Computed values

Compound & Symmetry & Theory & Result \\
\hline
Ca$_{7}$Al$_{13}$ & P-3m1, #164 & r²SCAN & real part of the relative permittivity at 633 nm -1.6; absorptive part ε$_{2}$ of the complex permittivity for 633 nm light 19 \\
HfZr$_{2}$Zn & P4/mmm, #123 & r²SCAN & first-neighbor distance r(Zr–Zn) 2.92 Å; first-neighbor distance r(Hf–Zr) 3.16 Å \\
C$_{4}$H$_{6}$BF$_{4}$LiO$_{2}$ & P2$_{1}$2$_{1}$2$_{1}$, #19 & r2SCAN+rVV10 & density-of-states mass of conduction electrons 19 m₀; 300 K effective density of conduction-band states N$_{C}$ 2e+21 per cm³; gap to the next-higher conduction band 0.00 eV; hole DOS mass m$_{dh}$ 31 m₀; effective valence band density of states (300 K) 4.3e+21 per cm³; VB1–VB2 splitting 0.00 eV \\
TlAgPbCl4 & P21/m & r2SCAN+rVV10 & lead 6s band centre (filled states only, valence band top at zero) -6.35 eV; 6p orbital population per Pb atom (occupied states) 1.2; 3p orbital population per Cl atom (occupied states) 5.5; chlorine 3p band centre (filled states only, valence band top at zero) -2.11 eV \\
CrFeAlB2 & Amm2 & r²SCAN & ρλ along the worst axis 76.0 ×10⁻¹⁶ Ω m²; spin polarization of the current 70 % \\
Ir$_{4}$PtAl$_{5}$ & P4/mmm, #123 & r²SCAN & 5d orbital population per Ir atom (occupied states) 8.2; centroid of the occupied Ir 5d PDOS (E$_{F}$ = 0) -3.89 eV; 5d orbital population per Pt atom (occupied states) 9.1; centroid of the occupied Pt 5d PDOS (E$_{F}$ = 0) -4.45 eV; 3p orbital population per Al atom (occupied states) 2.2; centroid of the occupied Al 3p PDOS (E$_{F}$ = 0) -5.44 eV \\
BiFePaO$_{6}$ & Cmm2, #35 & r2SCAN+U & net spin moment 0.0 μB per atom \\
K$_{3}$NaZr$_{2}$O$_{6}$ & C2/m, #12 & r²SCAN & effective mass of electrons 1.20 m₀ \\